{"compound": "monoclinic Rb₂BaZn₂S₄", "space_group": "C2/m", "method": "r2SCAN meta-GGA", "r²SCAN energy gap without spin-orbit interaction [eV]": 2.47}
{"compound": "orthorhombic CsKS", "space_group": "Pnma", "method": "r2SCAN meta-GGA", "r²SCAN energy gap without spin-orbit interaction [eV]": 3.18}
{"compound": "chalcopyrite beryllium silicon nitride", "method": "r2SCAN meta-GGA", "r²SCAN energy gap without spin-orbit interaction [eV]": 4.20}
{"compound": "hexagonal LiGeN", "space_group": "P6₃mc", "method": "r2SCAN meta-GGA", "r²SCAN energy gap without spin-orbit interaction [eV]": 1.83}
{"compound": "tetragonal BaGa₂Po₄", "space_group": "I422", "method": "r2SCAN meta-GGA", "r²SCAN energy gap without spin-orbit interaction [eV]": 0.13}
{"compound": "triclinic C₁₂H₁₇NO₃S", "space_group": "P1̄", "method": "r2SCAN meta-GGA", "r²SCAN energy gap without spin-orbit interaction [eV]": 3.97}
{"compound": "monoclinic LiWO₃", "space_group": "C2/m", "method": "r2SCAN meta-GGA", "r²SCAN energy gap without spin-orbit interaction [eV]": 1.36}
{"compound": "triclinic C₁₂H₁₈Cl₄N₂OZn", "space_group": "P1̄", "method": "r2SCAN meta-GGA", "r²SCAN energy gap without spin-orbit interaction [eV]": 4.65}
{"compound": "monoclinic C₁₂H₁₇NS", "space_group": "P2₁", "method": "r2SCAN meta-GGA", "r²SCAN energy gap without spin-orbit interaction [eV]": 3.63}
{"compound": "trigonal InGaAl₂Br₈", "space_group": "P3̄m1", "method": "r2SCAN meta-GGA", "r²SCAN energy gap without spin-orbit interaction [eV]": 3.21}
{"compound": "rhombohedral Li₇NbO₆", "space_group": "R3", "method": "r2SCAN meta-GGA", "r²SCAN energy gap without spin-orbit interaction [eV]": 4.27}
{"compound": "orthorhombic BaYAuSe₃", "space_group": "Cmcm", "method": "r2SCAN meta-GGA", "r²SCAN energy gap without spin-orbit interaction [eV]": 1.53}